DFT results

[r²SCAN] amorphous InGaZnO4 generated with a cooling rate of 3 K/ps, O atom (bonded to 1 In, 1 Ga and 2 Zn at 1.86 to 2.17 Å) (the higher in coupling of 2 such), pristine structure from quench run 1 (remark: such values missed their lab check; a learned potential made the glass): quadrupole coupling C_Q of ¹⁷O = 2.81 MHz, field-gradient asymmetry η = 0.82